Calculated properties

With binary-encounter-Bethe (BEB) theory on G0W0 levels//ωB97X-D3(BJ), we obtain for gaseous AlMe2F (name: fluorodimethylaluminium) (remark: not checked against measurements) a total EI cross section (12 eV) of 0.172 Å², a total EI cross section (15 eV) of 0.910 Å², a total EI cross section (20 eV) of 3.25 Å², a total EI cross section (30 eV) of 6.61 Å², a total EI cross section (50 eV) of 9.40 Å² and a total EI cross section (70 eV) of 10.1 Å².
With PBEsol on rescaled r2SCAN geometries, we obtain for an additional O atom in a-Ru$_{80}$P$_{20}$ (in one cell, at the highest saddle of the easiest endless path, with nearby atoms Ru 1.95, Ru 2.00, Ru 2.03, Ru 2.06 Å away, without zero-point energy) (remark: not checked against measurements; a most stable site has a host atom moved to another place, and a lower one may have been missed; for H in metallic glasses such barriers are mostly above the measured ones; a learned potential made the glass) an E$_{a}$,diff of 1.53 eV.
Calculations on AlAs (F$\bar{4}$3m) (in shear on (111) along [-1-12], other stresses relaxed) with HSE06 on r2SCAN geometries (remark: the same calculation in r2SCAN missed its lab check; in r2SCAN an instability sets in before the peak) yield a theoretical strength in shear τ$_{th}$ (estimated at the strain of the r²SCAN stress peak) of 12.2 GPa.
With LC-ωPBE-D3(BJ)/SMD//B3LYP-D4 with no outer waters, we obtain for the aqueous conversion of [WO2(C9H6NO)(OH)2]⁻ (distorted octahedral, singlet, ligand bound by 1 phenolic O and 1 ring N) to [WO3(C9H6NO)]⁻ (trigonal bipyramidal, singlet, ligand bound by 1 phenolic O and 1 ring N) (balanced by liquid water; ligand, in any protonation state: 8-hydroxyquinolinate) (remark: not checked against measurements) a ΔG° at 25 °C of 7.5 kJ mol⁻¹.
Calculations on the product complex of the gas-phase ligand exchange MoOF4 + Al(N(CH3)2)3 → MoO(N(CH3)2)F3 + Al(N(CH3)2)2F (singlet) with ωB97X-D3(BJ) yield an entropy relative to the separated reactants at 298 K and 1 bar of -197.0 J/(mol K), a length of the additional Mo-N bond between the two reactants of 2.32 angstrom, a MBO of the extra Mo–N bond between the two reactants of 0.47 and a Hirshfeld group charge Q of the atoms originating from the first reactant of -0.13 e.
Calculations on the recoil ejection of Cl from the surface of H-terminated Si(100)-(2×1) (one H per dimer atom) after addition of 2.5 HCl per nm² (kick along the outward normal to the Cl atom, which has 1 Cl-Si bond to the surface and is outermost, 1.18 nm² cell at 0 K, one trajectory after a recoil of 4.792 eV, the departing fragment being the kicked atoms with any ligands that hung on them, less any that have broken away) with r2SCAN molecular dynamics yield a F$_{restore}$ on the departing fragment, t = 10.2 fs of 1.92 eV/Å, a F$_{restore}$ on the departing fragment, t = 22.09 fs of 2.48 eV/Å, a F$_{restore}$ on the departing fragment, t = 35.26 fs of 2.61 eV/Å, a F$_{restore}$ on the departing fragment, t = 57.26 fs of 2.69 eV/Å, a F$_{restore}$ on the departing fragment, t = 118.86 fs of 1.75 eV/Å and a F$_{restore}$ on the departing fragment, t = 190.52 fs of 2.09 eV/Å.
With ωB97X-D3(BJ), we obtain for the gas-phase oxidative addition Rh(C2H4)2(acac) + HI → RhH(C2H4)2(acac)I (acac: acetylacetonate) (remark: a species has a lower, rearranged form) a q(Rh) (Hirshfeld, product) of 0.38 e.
With PBEsol ΔSCF on HSE06 geometries, we obtain for an O atom (bonded to 2 Si at 1.63 to 1.65 Å with an angle of 124°; 2.6 Å from the defect's centre; 5.9 Å into the amorphous SiO2 from the interface) at an O vacancy (charge 0; 3.4 Å into the amorphous SiO2 from the interface) in a stack of SiO$_{2}$/Si(110) stack (remark: atoms' shifts narrowly missed their lab check; one small model of the interface) an O 1s core-level shift relative to the same atom in the defect-free structure of -0.32 eV, an initial-state contribution to the O 1s core-level shift relative to the same atom without the defect of -0.03 eV and a core-hole screening contribution to the O 1s shift with respect to the same atom in the absence of the defect of -0.29 eV.
With HSE06-D3(BJ), we obtain for the band of the Si-O stretch of OH bonded to Si (mixed with the motion of the slab's own bonds; the higher in wavenumber of 2 such; one mode per cell) at the reacting site before the step O-HfCl3* + H2O2 → O-HfCl2(OOH)* + HCl (earlier: HfCl4 binds at O-H and loses Cl as HCl) on α-cristobalite SiO$_{2}$(101) with a single-silanol density of 4.9 nm⁻² (1.6 nm² cell) (remark: such values missed their lab check in r2SCAN+rVV10) a harm. freq. of 992 cm^-1.
Calculations on the gas-phase ligand exchange ReCl5 + SiH3N(CH3)2 → Re(N(CH3)2)Cl4 + SiH3Cl with ωB97X-D3(BJ) yield a S(TS) − S(separated reactants) at 298 K and 1 bar on the triplet path of -208.0 J/(mol K) and a change in zero-point energy on going from the free reactants to the triplet transition state of 10.3 kJ mol⁻¹.
Calculations on a substitutional osmium dopant (OsC) in C (Fd$\bar{3}$m) (charge +1, spin 1/2, about D2d symmetry, nucleus: C with 4 C at 1.54 to 1.56 Å, 2.97 Å from the atom with the most spin, mean of 4 alike) with hybrid DFT (HSE06) yield an A(¹³C) principal value (smallest in magnitude) of 0.39 MHz, a middle principal component of the carbon-13 HFC tensor (ordered by magnitude) of -1.73 MHz, a ¹³C hyperfine principal value A$_{zz}$ (largest in magnitude) of -1.86 MHz and a core contribution to A$_{iso}$(¹³C) of 0.10 MHz.
With DFT (r2SCAN), we obtain for a regular Si-Si bond with an added F atom near the SiO$_{2}$/Si$_{0.75}$Ge$_{0.25}$(001) interface, Si$_{0.75}$Ge$_{0.25}$ strained to Si (1.5 Å into the Si0.75Ge0.25 from interface 1) (remark: one site in one model; the passivant doesn't stay bonded at the defect; the defect moves or rebonds away from this site; its depth differs with its charge; the same calculation in HSE06 missed its lab check) a (0/-1) charge transition level above the VBM of Si$_{0.75}$Ge$_{0.25}$ of 0.45 eV.
Calculations on a N vacancy in the core of a perfect screw dislocation in BN (F$\bar{4}$3m) (Burgers vector 1/2⟨110⟩, line along ⟨110⟩, lowest core structure found, one defect per 10.2 Å of line) with DFT (r2SCAN) (remark: this method missed its lab check in Si) yield an E$_{b}$ to the dislocation (E$_{b}$ > 0 attractive), E$_{F}$ − E$_{VBM}$ = 1.66 eV of 2.06 eV and an E$_{b}$ to the dislocation (E$_{b}$ > 0 attractive), E$_{F}$ − E$_{VBM}$ = 3.68 eV of 3.78 eV.
Calculations on Ru interstitial in a-La$_{2}$Hf$_{2}$O$_{7}$ (charge -1, Fermi level at mid-gap, mean over cells' lowest sites) with HSE06 on r2SCAN geometries (remark: not checked against measurements; a learned potential made the glass) yield a solution energy relative to a free Ru atom of -1.14 eV.
Calculations on vacancy-mediated migration of antimony in Ta$_{2}$AlC (P6$_{3}$/mmc) (on Al's site, paired with a vacancy of Al) with PBEsol on r2SCAN geometries (remark: the same calculation in r2SCAN missed its lab check) yield an activation energy for diffusion with a frozen-in vacancy concentration of 0.29 eV.
With HISS, we obtain for silicon on the hafnium site (SiHf) in ferroelectric orthorhombic HfO$_{2}$ (net spin 1 μB at charge -1 and 0 μB at charge -2) (remark: this method missed its lab check) a double acceptor level (-/2-) above E$_{v}$ of 5.88 eV and a double acceptor level (-/2-) below E$_{c}$ of 1.09 eV.
Calculations on the carbon-bismuth pair (CGe–BiGe) in diamond-cubic Ge (Fd$\bar{3}$m) (in its lowest form at each charge) with DD-r2SCAN yield a lowest eigenvalue of the elastic dipole tensor in charge state 0 (positive for lattice expansion) of -6.4 eV, an intermediate principal elastic dipole component, charge 0 (sign convention: positive = expansive) of -6.4 eV and a largest eigenvalue of the defect force-dipole tensor at charge 0 (positive when the defect expands the lattice) of 4.4 eV.
Calculations on the vacancy-chlorine pair (VO–ClO) in monoclinic ZrO$_{2}$ (charge 0, spin 1/2, on the O site with 3 Zr at a mean 2.09 Å and the O site with 3 Zr at a mean 2.09 Å, about C1 symmetry, nucleus: O with 4 Zr at 2.14 to 2.27 Å, 3.78 Å from the atom with the most spin) with hybrid DFT (HSE06) yield an a$_{iso}$(¹⁷O) of -1.55 MHz, an A$_{dip}$(¹⁷O) (A∥ = A$_{iso}$ + 2A_dip) of -2.42 MHz, a quadrupolar coupling constant χ of oxygen-17 of -0.55 MHz, a η$_{EFG}$ of 0.33, a local spin population from Voronoi analysis of 0.030 electrons and a p-orbital spin population in the atom's PAW sphere of 0.008 electrons.
Calculations on the reaction AlH3(N(CH3)3)* → AlH3* + N(CH3)3* on Al/Ir-terminated IrAl(110) precovered with 6.8 Cl per nm² (1.02 nm² cell) with rev-vdW-DF2 (remark: this method missed its lab check on clean surfaces' barriers) yield a transition-state energy relative to that on the clean surface, both referenced to the gas phase of 0.42 eV.
With RPBE, we obtain for NbSi$_{2}$ (P6$_{2}$22) (C40 structure, in tension along [2-1-10], other stresses relaxed) (remark: not checked against measurements) an engineering strain corresponding to the ideal tensile strength of 17.5 %.
With rev-vdW-DF2, we obtain for HI adsorbed on Ru(0001) precovered with 2.9 CH2CHCH2 per nm² (1.02 nm² cell) (remark: this method missed its lab check on clean surfaces) an E$_{ad}$ (negative = bound) of -0.79 eV.
Calculations on the reaction GaCl(g) + H* → GaHCl* (insertion in a surface bond) at a surface N atom on GaN(000$\bar{1}$) surface with hydrogen adatoms (H on three top atoms in four, 1.05 nm² cell) with HSE06-D3(BJ)//r2SCAN+rVV10 (remark: not checked against measurements) yield an adsorption energy before reaction (negative if bound) of -1.68 eV and a reaction energy relative to the separated reactants of -1.06 eV.
Calculations on nickel at an interstitial site (Ni$_{i}$) in alpha-Al$_{2}$O$_{3}$ (R$\bar{3}$c) (charge -1, spin 1/2, about C1 symmetry, nucleus: Al with 5 O at 1.79 to 2.15 Å and 1 Ni at 2.18 Å, 2.18 Å from the atom with the most spin) with r2SCAN on HSE06 geometries (remark: this charge is never the stable one; the isotropic part lacks core polarization) yield a ²⁷Al isotropic hyperfine coupling constant of 108 MHz and a ²⁷Al anisotropic hyperfine constant b (A∥ = a + 2b) of 3.03 MHz.
With r2SCAN+rVV10//rev-vdW-DF2, we obtain for the splitting of surface-bound H$_{2}$O$_{2}$ into surface-bound OOH and H on the iridium (111) surface already carrying 1.9 ethylcyclopentadienyl ligands per square nanometer (1.61 nm² cell) (remark: the same calculation in rev-vdW-DF2 missed its lab check on clean surfaces' barriers; an adsorbed state may be short-lived) a reverse E$_{a}$ relative to isolated adsorbed products of 0.46 eV.
Calculations on boron on the indium site (BIn) in ZnInGaO$_{4}$ (R3m) (ordered model, charge +3, 1 unpaired electron, B relaxed off the site) with DFT (r2SCAN) yield a shortest B–O distance among the neighbors of B and of its initial site of 1.48 angstrom, a B–O stretching force constant for the nearest O among the neighbors of B and of its initial site of 8.6 eV/Å², a distance r(B–O) to the 2nd nearest of the O atoms adjacent to B or to its site before relaxation of 1.50 angstrom, a B–O stretching force constant for the 2nd nearest O atom among the neighbors of B and of its initial site of 7.8 eV/Å², a B–O distance for the 3rd nearest O atom among the neighbors of B and of its initial site of 1.50 angstrom and a stretching constant k(B–O) for the 3rd nearest O among atoms neighboring B or its starting site of 7.1 eV/Å².
Calculations on a Zr atom (bonded to 6 O at 2.07 to 2.61 Å; 2.2 Å from the defect's centre; 1.6 Å into the amorphous ZrO2 from the interface) at an O vacancy (charge +1; spin moment 1 μB; 1.8 Å into the amorphous ZrO2 from the interface) in a stack of a-ZrO$_{2}$/a-Al$_{2}$O$_{3}$ stack with PBEsol ΔSCF on HSE06 geometries (remark: atoms' shifts narrowly missed their lab check; one small model of the interface; the mean of any spin-split line) yield a Zr 3d BE shift (reference: mean peak position inside the amorphous ZrO$_{2}$, defect absent) of -0.59 eV.
With hybrid DFT (HSE06), we obtain for Ga on Hf's site next to a vacancy of O in HfZrO4 (Pc) (polar orthorhombic phase, Hf and Zr in alternate (001) planes, charge -2, spin 1/2, on the O site with 2 Hf and 1 Zr at a mean 2.11 Å, about C1 symmetry, nucleus: O with 1 Hf at 2.02 Å and 2 Zr at 2.03 to 2.11 Å, 5.68 Å from the atom with the most spin) a p-orbital spin population in the atom's PAW sphere of 0.006 electrons.
Calculations on the reaction Si3H8(g) → SiH(SiH3)2* + H* (dissociative adsorption; SiH(SiH3)2 goes to the Ge atom and H to the Sn atom) at the two atoms of one dimer (bare Ge and bare Sn) on otherwise H-passivated Ge(001)-2×1 surface (2.56 nm² cell) with r2SCAN+rVV10 (remark: not checked against measurements) yield an adsorption energy before reaction (negative if bound) of -0.61 eV and a reaction energy relative to the separated reactants of -1.67 eV.
Calculations on an MFM capacitor at 0 V (ferroelectric: Pca21 Hf$_{0.5}$Zr$_{0.5}$O$_{2}$ (001), both electrodes: Si-terminated CoSi$_{2}$ (001)) (8 cation planes thick, ordered alloy, fluorite-type CoSi2 strained to fit the film, abrupt single-domain model, polarization counted from cubic fluorite, with 1/2 H added for each outermost cation at its top interface, polarized toward the top interface) with TASK on r2SCAN+rVV10 geometries (remark: not checked against measurements; the electrode is strained by up to 5.1%) yield an out-of-plane electric field E$_{z}$ inside the film (negative if antiparallel to P) of -3.1 MV/cm.
With HISS, we obtain for N on O's site near the interface of amorphous Al2O3 on amorphous InGa3Zn2O8 (0.2 Å into the amorphous InGa3Zn2O8 from interface 1, at a site bonded to 1 Al + 1 Ga + 1 Zn, Fermi level at the VBM of amorphous InGa3Zn2O8, against N2 molecules and O2 molecules) (remark: one site in one model; a nearby site is lower; a lower state of another sort isn't counted; includes a wider rearrangement of the stack; not converged with the cell's size; not checked against measurements) an E^f (q = +3) of -3.17 eV.
Calculations on a C atom (bonded to 3 H and C; one of 3 alike) of intact adsorbed AlEt3 on clean, distorted cubic TaN(100) surface (coverage 0.65 per nm²) with PBEsol ΔSCF on r2SCAN+rVV10 geometries (remark: its lab check passed, but had no case like this; the thin slab distorts; the surface is metastable, as it has a lower form; the slab is probably too thin, so it may be 0.4 eV off) yield a binding energy of the C 1s photoemission line (zero at the Fermi level, calibrated using one measured line) of 285.43 eV.
With r2SCAN+rVV10, we obtain for ZrO$_{2}$ (polar orthorhombic Pca2₁) doped with La on 6.25% of the cation sublattice and charge-balanced by vacancies on 1.56% of O sites ((111) film at -1% biaxial strain, one quasi-random Zr30La2O63 cell, uniform polarization reversal through the tetragonal structure) a V‡ per cation site of 34.36 Å3 and a calculated energy gap (at the transition state) of 3.92 eV.